Calculated properties

NaB3SeO7 (space group P21/c)
functional: DFT (r2SCAN)
m$_{e}$* (9° from [101]): 6.1 m0
m$_{e}$* (26° from [10$\bar{1}$]): 12 m0

Ba$_{4}$AsS$_{2}$Br (space group P2/m)
functional: r2SCAN+rVV10
effective mass of electrons along the crystallographic b axis: 0.31 m0
effective mass of electrons in the [101] direction: 0.33 m0
effective mass of electrons in the [10$\bar{1}$] direction: 1.3 m0

SnGe$_{2}$TeSe$_{2}$ (space group Cmc2$_{1}$)
functional: r2SCAN+rVV10
electron m* (∥ a): 0.31 m0
effective mass of electrons along the crystallographic b axis: 0.39 m0
electron m* (∥ c): 0.63 m0

C$_{6}$H$_{16}$Br$_{4}$CuN$_{2}$ (space group P$\bar{1}$)
functional: r2SCAN+rVV10
electron m* (∥ a): 39 m0
effective mass of electrons along the crystallographic b axis: 44 m0

La$_{3}$AsO$_{7}$ (space group Cmcm)
functional: DFT (r2SCAN)
effective mass of electrons along the crystallographic b axis: 0.68 m0
electron m* (∥ a): 0.85 m0
electron m* (∥ c): 0.89 m0

Gd$_{2}$NF$_{3}$ (space group C2/m)
functional: DFT (r2SCAN)
effective mass of electrons along the crystallographic b axis: 11 m0
electron mass 2° off the ab-plane normal: 16 m0
electron effective mass at 2° from the a axis: 30 m0

Li$_{2}$PrNpO$_{2}$Se$_{2}$ (space group P4mm)
functional: DFT (r2SCAN)
m$_{e}$* in the ab plane: 0.39 m0
electron m* (∥ c): 0.99 m0

KZnAs (space group P-6m2)
functional: r2SCAN+rVV10
m$_{e}$* in the ab plane: 0.072 m0
electron m* (∥ c): 0.34 m0